DFT results

gold (space group Fm-3m, No. 225), He_i at the 1/2⟨110⟩ 60° dislocation, Burgers vector 1/2⟨110⟩, line along ⟨110⟩, glide plane (111), one defect per 8.7 Å of line
functional: r²SCAN on PBEsol geometries
remark: this method missed its lab check in other metals
binding energy to the dislocation (positive = attractive): 1.08 eV

gallium arsenide (space group F-43m, No. 216), Sn substituting for Ga at the Ga core of a 90° Shockley partial, Burgers vector 1/6⟨112⟩, line along ⟨110⟩, glide plane (111), core structure: glide set, with the double-period reconstruction, one defect per 16.0 Å of line
functional: dielectric-dependent r²SCAN hybrid on r²SCAN geometries
remark: the same calculation in r2SCAN missed its lab check in Si; includes the potential of a charged line, which depends on the cell
binding energy to the dislocation in charge state +1 (positive = attractive): 0.82 eV

tantalum (space group Im-3m, No. 229), substitutional Y on the Ta site at the 1/2⟨111⟩ 71° mixed dislocation, Burgers vector 1/2⟨111⟩, line along ⟨111⟩, glide plane (110), one defect per 8.5 Å of line
functional: r²SCAN on PBEsol geometries
remark: this method missed its lab check
binding energy to the dislocation (positive = attractive): 1.13 eV

InP (space group F-43m), Be on In's site at the P core of the Lomer edge dislocation, Burgers vector 1/2⟨110⟩, line along ⟨110⟩, glide plane (001), core structure: 5/7 ring, one defect per 16.7 Å of line
functional: r2SCAN
remark: this method missed its lab check in Si; includes the potential of a charged line, which depends on the cell; the crystal between the cell's cores is strongly sheared
binding energy to the dislocation in charge state -1 (positive = attractive): 0.88 eV

silicon carbide (space group P63mc, No. 186), He_i at a pure-edge threading dislocation with b = 1/3⟨11-20⟩, 4H polytype, Burgers vector 1/3⟨11-20⟩, line along [0001], glide plane (1-100), lowest core structure found, one defect per 10.1 Å of line
functional: HSE06 on r²SCAN geometries
remark: the same calculation in r2SCAN missed its lab check in Si; may not be converged with the cell's size; a better reconstructed core would probably bind less
binding energy to the dislocation in charge state 0 (positive = attractive): 1.51 eV

aluminum nitride (space group P63mc, No. 186), C_N at the perfect basal screw dislocation, Burgers vector 1/3⟨11-20⟩, line along ⟨11-20⟩, core structure: shuffle set, in the middle of a six-membered ring, one defect per 12.4 Å of line
functional: dielectric-dependent r²SCAN hybrid on r²SCAN geometries
remark: the same calculation in r2SCAN missed its lab check in Si
binding energy to the dislocation in charge state -1 (positive = attractive): 0.76 eV

silicon (space group Fd-3m, No. 227), Na_i at the core of the undissociated screw dislocation, Burgers vector 1/2⟨110⟩, line along ⟨110⟩, core structure: glide set, reconstructed with a double period, one defect per 15.4 Å of line
functional: HSE06 on r²SCAN geometries
remark: the same calculation in r2SCAN missed its lab check; the clean core has a lower form, which was corrected for
binding energy to the dislocation in charge state +1 (positive = attractive): 1.36 eV

silver (space group Fm-3m, No. 225), magnesium replacing silver at the pure edge (1/2)⟨110⟩ dislocation, Burgers vector 1/2⟨110⟩, line along ⟨112⟩, glide plane (111), one defect per 9.9 Å of line
functional: PBEsol
remark: the same calculation in r2SCAN missed its lab check
binding energy to the dislocation (positive = attractive): 0.06 eV

rhodium (space group Fm-3m, No. 225), bismuth replacing rhodium at the pure edge (1/2)⟨110⟩ dislocation, Burgers vector 1/2⟨110⟩, line along ⟨112⟩, glide plane (111), one defect per 9.3 Å of line
functional: PBEsol
remark: the same calculation in r2SCAN missed its lab check in other metals
binding energy to the dislocation (positive = attractive): 1.06 eV

aluminum (space group Fm-3m, No. 225), zirconium replacing aluminum at the pure edge (1/2)⟨110⟩ dislocation, Burgers vector 1/2⟨110⟩, line along ⟨112⟩, glide plane (111), one defect per 9.8 Å of line
functional: PBEsol
remark: the same calculation in r2SCAN missed its lab check
binding energy to the dislocation (positive = attractive): 0.22 eV

gallium phosphide (space group F-43m, No. 216), Zn substituting for Ga at the Ga core of a 30° Shockley partial, Burgers vector 1/6⟨112⟩, line along ⟨110⟩, glide plane (111), core structure: glide set, with its core atoms paired along the line, one defect per 15.4 Å of line
functional: HSE06 on r²SCAN geometries
remark: the same calculation in r2SCAN missed its lab check in Si; includes the potential of a charged line, which depends on the cell
binding energy to the dislocation in charge state -1 (positive = attractive): 0.00 eV

boron arsenide (space group F-43m, No. 216), In_B at the As core of the 90° Shockley partial dislocation, Burgers vector 1/6⟨112⟩, line along ⟨110⟩, glide plane (111), core structure: glide set, with the double-period reconstruction, one defect per 13.5 Å of line
functional: dielectric-dependent r²SCAN hybrid on r²SCAN geometries
remark: the same calculation in r2SCAN missed its lab check in Si; the core shifts or is rebuilt, so it depends on the defects' spacing; includes the potential of a charged line, which depends on the cell
defect–dislocation binding energy (>0 attractive), Fermi level 46% up the band gap, core charge -2, bulk charge 0: 2.17 eV